zincblende GaAs by r2SCAN+rVV10 => calculated max. energy gap near E_F 0.926 eV, calculated energy gap between occupied and unoccupied states 0.926 eV [expt.: band gap 1.43 eV (bulk)]
GaAl₂PAs₂ [P3m1] by HISS+SOC => calculated max. energy gap near E_F 2.078 eV, calculated energy gap between occupied and unoccupied states 2.078 eV